Task: estimate the r2SCAN meta-GGA result for an O atom (neighbours Ga at 1.87 Å (which has 4 O), Ga at 1.89 Å (4 O), Ga at 2.04 Å (4 O); 2.21 Å from the defect) at an O vacancy holding two H (charge 0; as two H on metals; the missing O was bonded to 2 In and 2 Ga; nearest metals Ga at 1.8 Å, In at 2.1 Å, Ga at 2.4 Å, In at 2.5 Å and In at 3.6 Å) in amorphous InGaZnO4 (cooled at 270 K/ps) (remark: such values missed their lab check; a learned potential made the glass).
Answer: C_Q(¹⁷O) 5.66 MHz and quadrupolar asymmetry parameter η_Q 0.41